Calculated properties

| Crystal | Case | Theory | Result |
|---|---|---|---|
| an isolated pair of neutral Nb and Sn atoms | lowest electronic state found | scalar-relativistic r²SCAN | highest occupied molecular orbital (HOMO) energy at r = 0.35 Å -4.48 eV; highest occupied molecular orbital (HOMO) energy at r = 0.4 Å -4.06 eV; highest occupied molecular orbital (HOMO) energy at r = 0.45 Å -3.83 eV; highest occupied molecular orbital (HOMO) energy at r = 0.5 Å -3.55 eV; highest occupied molecular orbital (HOMO) energy at r = 0.6 Å -4.09 eV; highest occupied molecular orbital (HOMO) energy at r = 0.7 Å -3.90 eV |
| free pair of neutral silver and lutetium atoms | in the lowest electronic state located | scalar-relativistic r²SCAN | highest occupied molecular orbital (HOMO) energy at r = 0.9 Å -4.43 eV; highest occupied molecular orbital (HOMO) energy at r = 1 Å -4.28 eV; highest occupied molecular orbital (HOMO) energy at r = 1.1 Å -4.13 eV; highest occupied molecular orbital (HOMO) energy at r = 1.2 Å -3.97 eV; highest occupied molecular orbital (HOMO) energy at r = 1.3 Å -3.80 eV; highest occupied molecular orbital (HOMO) energy at r = 1.4 Å -3.85 eV |
| an isolated pair of neutral Mg and Ge atoms | lowest electronic state found | scalar-relativistic r²SCAN | highest occupied molecular orbital (HOMO) energy at r = 0.5 Å -6.13 eV; highest occupied molecular orbital (HOMO) energy at r = 0.6 Å -6.19 eV; highest occupied molecular orbital (HOMO) energy at r = 0.7 Å -6.29 eV; highest occupied molecular orbital (HOMO) energy at r = 0.8 Å -5.67 eV; highest occupied molecular orbital (HOMO) energy at r = 0.9 Å -5.59 eV; highest occupied molecular orbital (HOMO) energy at r = 1 Å -5.36 eV |
| free pair of neutral boron and xenon atoms | in the lowest electronic state located | scalar-relativistic r²SCAN | highest occupied molecular orbital (HOMO) energy at r = 1.6 Å -3.81 eV; highest occupied molecular orbital (HOMO) energy at r = 1.8 Å -3.68 eV; highest occupied molecular orbital (HOMO) energy at r = 2 Å -3.69 eV; highest occupied molecular orbital (HOMO) energy at r = 2.2 Å -3.77 eV; highest occupied molecular orbital (HOMO) energy at r = 2.4 Å -3.89 eV; highest occupied molecular orbital (HOMO) energy at r = 2.6 Å -4.03 eV |